| Compound | Symmetry | System | Functional | Remark | Electron band mass [m_e] |
|---|---|---|---|---|---|
| Ag₂ZnBr₄ | I4̄, tetragonal | - | HISS+SOC | - | 0.32 |
| ordered Mg₀.₅Zn₀.₅O | R3m, rhombohedral | +2% (0001) biaxial strain, out-of-plane dimension fixed | GGA-PBEsol | - | 0.23 |
| Cs₂NaTa₃O₉ | P3̄m1, trigonal | - | r²SCAN | - | 0.43 |
| ordered BeZnSe₀.₅Te₁.₅ | Cm, monoclinic | - | HSE | - | 0.22 |
| CaTaNO2 | P4mm | - | r²SCAN | - | 0.60 |
| Al₂SnTe | I4̄2d, tetragonal | - | DFT-LDA | doubtful | 0.07 |
| ordered Hg₀.₄Mg₀.₆S₀.₈Se₀.₂ | R3m, rhombohedral | - | GGA-PBEsol | doubtful: the gap is so narrow that the bands may be inverted | 0.08 |
| HgBe₄STe₄ | R3m, rhombohedral | - | HSE | doubtful | 0.55 |
| ordered Cd₀.₂₅Hg₀.₇₅Se₀.₅Te₀.₅ | Cmm2, orthorhombic | - | mBJ | - | 0.04 |
| GaAl₂NP₂ | Cm, monoclinic | - | MGGAC | - | 0.39 |
| KMgRhCl₆ | P312, trigonal | - | DFT-LDA | doubtful | 4.82 |
| CsLiHfF₆ | P312, trigonal | - | GGA-PBEsol | - | 0.58 |
| Al₅N₂PAs₂ | Cm, monoclinic | - | r2SCAN+SOC | doubtful | 0.38 |
| ordered Mg₀.₂Cd₀.₈Se₀.₂Te₀.₈ | Imm2, orthorhombic | - | HISS | - | 0.13 |
| NaLiTe | P4/nmm | - | rSCAN | doubtful | 0.45 |
| SrPbF₆ | R3̄, rhombohedral | - | MGGAC | - | 0.73 |
| ordered Hg₀.₂₅Mg₀.₇₅S₀.₅Te₀.₅ | P3m1, trigonal | - | r2SCAN+SOC | - | 0.17 |
| TiSiN₂O | Cc, monoclinic | - | mBJ | doubtful | 5.26 |
| ordered Sc₀.₆In₀.₂Al₀.₂N | I4mm, tetragonal | - | r²SCAN | - | 0.30 |
| Al5NP4 | I-4 | - | MGGAC | doubtful | 0.32 |
| MoSnO₄ | P2₁3, cubic | - | r2SCAN+rVV10 | - | 4.43 |
| NaF₃ | R3̄m, rhombohedral | - | WC | - | 2.93 |
| Rb2CAs2 | C2/m | - | optB86b-vdW | doubtful | 1.38 |
| RbCu₃OSe | P3m1, trigonal | - | r²SCAN | - | 0.49 |